{"formula": "Cs14TlAg7In6Cl42", "sg": "R-3", "xc": "HSEsol", "formation energy [eV/atom]": -1.53}
{"formula": "Hg12Zn5RhO18", "sg": "Cm", "xc": "r2SCAN", "formation energy [eV/atom]": -0.62}
{"formula": "BeAl2SiC3", "sg": "R3m", "xc": "r2SCAN", "formation energy [eV/atom]": -0.15}
{"formula": "SbTeSe", "sg": "C2/m", "xc": "r²SCAN+rVV10", "formation energy [eV/atom]": -0.15}